First-principles data

Calculations on Si3Sb4 (Fd-3m) with PET-MAD-S 1.6 (machine-learned potential) yield a polycrystalline longitudinal sound velocity of 3.831 km s⁻¹, a v_t (polycrystal) of 1.600 km s⁻¹ and a Θ_D (elastic) of 182.1 K.
Calculations on La2AgAuO6 (Pm) with GGA-PBEsol yield a polycrystalline longitudinal sound velocity of 4.824 km s⁻¹, a v_t (polycrystal) of 2.542 km s⁻¹ and a Θ_D (elastic) of 345.0 K.
With GGA-PBEsol, we obtain for cubic Ru7Cu (No. 225) a polycrystalline longitudinal sound velocity of 6.640 km s⁻¹, a v_t (polycrystal) of 3.686 km s⁻¹ and a Θ_D (elastic) of 517.1 K.
Calculations on monoclinic AlB3P4 (No. 8) with r²SCAN yield a polycrystalline longitudinal sound velocity of 10.07 km s⁻¹, a v_t (polycrystal) of 6.284 km s⁻¹ and a Θ_D (elastic) of 859.7 K.
With GGA-PBEsol, we obtain for cubic Ag4Si (No. 229) a polycrystalline longitudinal sound velocity of 4.132 km s⁻¹, a v_t (polycrystal) of 2.110 km s⁻¹ and a Θ_D (elastic) of 262.4 K.
Calculations on FeCu4In (F-43m) with PET-OMat-S (machine-learned potential) (remark: not the ground state) yield a polycrystalline longitudinal sound velocity of 4.267 km s⁻¹, a v_t (polycrystal) of 1.996 km s⁻¹ and a Θ_D (elastic) of 279.6 K.
With HSE, we obtain for cubic ReCu4In (No. 216) a polycrystalline longitudinal sound velocity of 4.447 km s⁻¹, a v_t (polycrystal) of 2.061 km s⁻¹ and a Θ_D (elastic) of 290.2 K.
Calculations on cubic HfTiMoNi (No. 216) with PET-OMat-S (machine-learned potential) yield a polycrystalline longitudinal sound velocity of 4.967 km s⁻¹, a v_t (polycrystal) of 2.556 km s⁻¹ and a Θ_D (elastic) of 339.5 K.
With HSE, we obtain for trigonal ZrTa2Rh9 (No. 164) a polycrystalline longitudinal sound velocity of 6.103 km s⁻¹, a v_t (polycrystal) of 3.499 km s⁻¹ and a Θ_D (elastic) of 474.9 K.
Calculations on orthorhombic Si6C3SnGe2 (No. 42) with PET-MAD-S 1.6 (machine-learned potential) yield a polycrystalline longitudinal sound velocity of 7.034 km s⁻¹, a v_t (polycrystal) of 4.009 km s⁻¹ and a Θ_D (elastic) of 515.8 K.
With PET-MAD-S 1.6 (machine-learned potential), we obtain for cubic TiAgCu4 (No. 216) a polycrystalline longitudinal sound velocity of 5.022 km s⁻¹, a v_t (polycrystal) of 2.730 km s⁻¹ and a Θ_D (elastic) of 384.7 K.
With GGA-PBEsol, we obtain for orthorhombic Mg2Cu2AsP (No. 74) a polycrystalline longitudinal sound velocity of 5.373 km s⁻¹, a v_t (polycrystal) of 2.840 km s⁻¹ and a Θ_D (elastic) of 378.9 K.
Calculations on cubic Ba2YAsO6 (No. 225) with PET-OMat-S (machine-learned potential) yield a polycrystalline longitudinal sound velocity of 6.274 km s⁻¹, a v_t (polycrystal) of 3.635 km s⁻¹ and a Θ_D (elastic) of 495.8 K.
With MACE-MPA-0 (machine-learned potential), we obtain for cubic MnFePtAl (No. 216) a polycrystalline longitudinal sound velocity of 5.114 km s⁻¹, a v_t (polycrystal) of 2.504 km s⁻¹ and a Θ_D (elastic) of 351.3 K.
With GGA-PBEsol, we obtain for cubic Sr6SnPbNF (No. 216) a polycrystalline longitudinal sound velocity of 3.938 km s⁻¹, a v_t (polycrystal) of 2.455 km s⁻¹ and a Θ_D (elastic) of 266.0 K.
With SevenNet-0 (machine-learned potential), we obtain for cubic ScMnCo4 (No. 216) a polycrystalline longitudinal sound velocity of 5.387 km s⁻¹, a v_t (polycrystal) of 2.466 km s⁻¹ and a Θ_D (elastic) of 353.0 K.